zinc telluride ZnTe [No. 194] by GGA-PBE -> D(E) averaged from about 0.2 eV below to about 0.2 eV above EF 0.290 states/eV per atom, Fermi velocity averaged over the Fermi surface 5.115 10⁵ m/s
niobium arsenide NbAs [No. 194] by GGA-PBEsol -> D(E) averaged from about 0.2 eV below to about 0.2 eV above EF 0.477 states/eV per atom, Fermi velocity averaged over the Fermi surface 2.596 10⁵ m/s
WMnS2Se2 [P3m1] by DFT-LDA -> D(E) averaged from about 0.2 eV below to about 0.2 eV above EF 0.365 states/eV per atom, spin polarization around the Fermi energy 81.48 %, largest local magnetic moment (spin contribution) 1.256 Bohr magnetons
O4SbV [No. 187] by PBE+D3(BJ) -> D(E) averaged from about 0.2 eV below to about 0.2 eV above EF 0.487 states/eV per atom, spin polarization around the Fermi energy -29.68 %, largest local magnetic moment (spin contribution) 0.525 Bohr magnetons
Fe3NiP4 [Pm], +3% uniaxial strain along [100] by revTPSS -> D(E) averaged from about 0.2 eV below to about 0.2 eV above EF 0.424 states/eV per atom, E(ε) − E(0) 11.29 meV/atom, uniaxial stress (tension positive) 10.44 GPa
W3Nb intermetallic [No. 65] by r²SCAN -> D(E) averaged from about 0.2 eV below to about 0.2 eV above EF 0.370 states/eV per atom, Fermi velocity averaged over the Fermi surface 7.613 10⁵ m/s
CuGaS2 [R-3m], +3% biaxial strain in the (0001) plane by r²SCAN -> D(E) averaged from about 0.2 eV below to about 0.2 eV above EF 0.291 states/eV per atom, Fermi velocity averaged over the Fermi surface 3.853 10⁵ m/s, E(ε) − E(0) 16.62 meV/atom, direction-averaged in-plane stress σip (positive for tension) 5.488 GPa
PdAu2In3 intermetallic [No. 160], under an applied pressure of 2 GPa by r²SCAN -> D(E) averaged from about 0.2 eV below to about 0.2 eV above EF 0.373 states/eV per atom
hafnium chromium nitride HfCrN2 [No. 187] by GGA-PBE -> D(E) averaged from about 0.2 eV below to about 0.2 eV above EF 0.478 states/eV per atom, Fermi velocity averaged over the Fermi surface 2.802 10⁵ m/s, spin polarization around the Fermi energy 34.05 %, largest local magnetic moment (spin contribution) 2.027 Bohr magnetons
Ge4SiSn5 [No. 8] by GGA-PBEsol -> D(E) averaged from about 0.2 eV below to about 0.2 eV above EF 0.071 states/eV per atom
AsLiSe2 [No. 123] by PBE+D2 (remark: doubtful) -> D(E) averaged from about 0.2 eV below to about 0.2 eV above EF 0.160 states/eV per atom
Fe2Co3Au3 intermetallic [No. 99] by DFT-LDA -> D(E) averaged from about 0.2 eV below to about 0.2 eV above EF 0.801 states/eV per atom, spin polarization around the Fermi energy -58.84 %, largest local magnetic moment (spin contribution) 2.830 Bohr magnetons
Re2S3Te [No. 156] by rSCAN -> D(E) averaged from about 0.2 eV below to about 0.2 eV above EF 0.573 states/eV per atom, spin polarization around the Fermi energy 29.95 %, largest local magnetic moment (spin contribution) 0.640 Bohr magnetons
LaAu intermetallic [No. 63], under biaxial strain of +1% in the (001) plane by r²SCAN -> D(E) averaged from about 0.2 eV below to about 0.2 eV above EF 0.701 states/eV per atom, Fermi velocity averaged over the Fermi surface 4.696 10⁵ m/s, E(ε) − E(0) 1.298 meV/atom, direction-averaged in-plane stress σip (positive for tension) 0.709 GPa
W2Co2CuAl3 intermetallic [No. 47], under an applied pressure of 12 GPa by GGA-PBEsol -> D(E) averaged from about 0.2 eV below to about 0.2 eV above EF 0.720 states/eV per atom
Ag2Ga2Se3Te [No. 156], lattice fixed to that of In2Ga2Se3Te by PBE+D3(BJ) -> D(E) averaged from about 0.2 eV below to about 0.2 eV above EF 0.670 states/eV per atom
AgIn [P-6m2], +1.5% biaxial strain in the (0001) plane by GGA-PBE -> D(E) averaged from about 0.2 eV below to about 0.2 eV above EF 0.295 states/eV per atom, Fermi velocity averaged over the Fermi surface 11.37 10⁵ m/s, direction-averaged in-plane stress σip (positive for tension) 0.955 GPa
MnFePtPd intermetallic [No. 99] by r²SCAN (remark: not the ground state) -> D(E) averaged from about 0.2 eV below to about 0.2 eV above EF 0.738 states/eV per atom, Fermi velocity averaged over the Fermi surface 3.335 10⁵ m/s, spin polarization around the Fermi energy -64.98 %, largest local magnetic moment (spin contribution) 4.124 Bohr magnetons
niobium sulfide NbS2, 2D slab, lattice fixed to that of HfS2 by GGA-PBEsol -> D(E) averaged from about 0.2 eV below to about 0.2 eV above EF 0.855 states/eV per atom
CoFePt2Ni4 intermetallic [No. 47], under biaxial strain of -1.6% in the (001) plane by DFT-LDA -> D(E) averaged from about 0.2 eV below to about 0.2 eV above EF 1.370 states/eV per atom, spin polarization around the Fermi energy -57.59 %, largest local magnetic moment (spin contribution) 2.690 Bohr magnetons, E(ε) − E(0) 6.131 meV/atom, direction-averaged in-plane stress σip (positive for tension) -5.237 GPa
simple cubic Sb, under an applied pressure of 1 GPa by PBE+D3(BJ) (remark: doubtful) -> D(E) averaged from about 0.2 eV below to about 0.2 eV above EF 0.464 states/eV per atom
SbBN2 [P-6m2] by DFT-LDA -> D(E) averaged from about 0.2 eV below to about 0.2 eV above EF 0.417 states/eV per atom
LiAg3Pd2H4 [Amm2], +2% uniaxial strain along [100] by MS2 -> D(E) averaged from about 0.2 eV below to about 0.2 eV above EF 0.125 states/eV per atom
Ag2CuSn intermetallic [No. 11], under biaxial strain of +3% in the (001) plane by revPBE -> D(E) averaged from about 0.2 eV below to about 0.2 eV above EF 0.257 states/eV per atom